{"compound": "methylated a-SiO2 (SiOCH model) with 2.8 Si-CH3 and 1.4 OH per nm²", "system": "tricarbonyl(trimethylenemethane)ruthenium adsorbed on a full inhibitor layer of (dimethylamino)dimethyl(octyl)silane (bound by SiMe2(nOct)(NMe2) + H* → SiC10H23* + C2H7N; 0.7 per nm²), 1.45 nm² cell", "method": "transition-state theory on HSE06-D3(BJ)//r2SCAN+rVV10", "remark": "not checked against measurements; one patch of a glass that a learned potential made; the slab may have a lower form; with estimated vibrations", "log10 of the rate constant of molecular desorption in s⁻¹ (150 °C)": 12.0}
{"compound": "bare Cu(111)", "system": "tricarbonyl(2,3-dimethylbutadiene)ruthenium adsorbed on a full inhibitor layer of acetylacetone (enol) (bound by Hacac → C5H7O2* + ½ H2; 2.7 per nm²), 1.48 nm² cell", "method": "transition-state theory on r2SCAN+rVV10", "remark": "not checked against measurements; the inhibitors move aside, over an unknown barrier; with estimated vibrations", "log10 of the rate constant of molecular desorption in s⁻¹ (150 °C)": 12.5}
{"compound": "amorphous Si3N4 with surface densities of 4.3 NH2 and 4.3 NH per nm²", "system": "MoO2Cl2 adsorbed on a full inhibitor layer of benzoic acid (bound by PhCOOH + NH2* → C7H5O2* + NH3; 4.3 per nm²), 1.16 nm² cell", "method": "transition-state theory on HSE06-D3(BJ)//r2SCAN+rVV10", "remark": "not checked against measurements; one patch of a glass that a learned potential made; the slab has a lower form; with estimated vibrations", "log10 of the rate constant of molecular desorption in s⁻¹ (250 °C)": 12.9}
{"compound": "bare W(110) surface", "system": "tetrakis(dimethylamido)molybdenum adsorbed on a full inhibitor layer of acetylacetone (enol) (bound by Hacac → C5H7O2* + ½ H2; 2.7 per nm²), 1.48 nm² cell", "method": "transition-state theory on rev-vdW-DF2//r2SCAN+rVV10", "remark": "not checked against measurements; with estimated vibrations", "log10 of the rate constant of molecular desorption in s⁻¹ (150 °C)": 12.2}